CHGNet 0.3.0+D3(BJ) (machine-learned potential) gives inverse perovskite Sr3GeO (Pnma, No. 62) (biaxial ε∥ = +1.5%, (001) plane) an E(ε) − E(0) of 1.814 meV atom⁻¹ and an average in-plane stress (tensile positive) of 0.809 GPa.
HSE06 hybrid DFT gives CuGaTeS (Cc) (-2% biaxial strain in the (001) plane) a calculated smallest direct gap of 1.792 eV, an E(ε) − E(0) of 4.818 meV atom⁻¹ and an average in-plane stress (tensile positive) of -1.695 GPa.
PBEsol+DMFT gives CuPd5 (R32, No. 155) a calculated electronic band gap of 0.00 eV.
LDA+U+SOC gives a two-dimensional crystal of PuCl3 a maximum local spin moment of 4.698 μB and a maximum magnitude of the site-projected orbital moment of 1.728 μB.